Computed values

Formula, Method, Remark, Cahill-Pohl minimum thermal conductivity at 300 K [W/(m K)], Cahill-Pohl minimum thermal conductivity at high temperature [W/(m K)], Longitudinal speed of sound [km/s], Transverse speed of sound [km/s]
amorphous Ga43Ge30Zn27 oxide, r²SCAN+rVV10, a learned potential made the glass, 0.96, 1.1, 5.05, 2.61
Nb14.3Ta14.3O71.4 glass, r²SCAN+rVV10, a learned potential made the glass, 0.78, 0.84, 4.24, 2.38
Pb20Te20O60 glass, r²SCAN+rVV10, a learned potential made the glass, 0.41, 0.42, 2.52, 1.34
GeTe glass (atomic ratio Ge:Te = 14:86), r²SCAN+rVV10, a learned potential made the glass; its conductivities tend to be high, 0.23, 0.23, 2.15, 1.15
B31.8Na13.6O54.5 glass, r²SCAN+rVV10, a learned potential made the glass, 1.0, 1.1, 4.84, 2.65
amorphous Si25Sb15Se60, r²SCAN+rVV10, a learned potential made the glass; its conductivities tend to be high, 0.26, 0.26, 2.27, 1.24
AsSbTe glass (atomic ratio As:Sb:Te = 20:38:42), r²SCAN+rVV10, a learned potential made the glass; its conductivities tend to be high, 0.25, 0.26, 2.28, 1.23
Hf17.6La7.6Zr6.1Al4.7O60.1N3.8 glass, r²SCAN+rVV10, a learned potential made the glass, 0.88, 0.97, 4.84, 2.50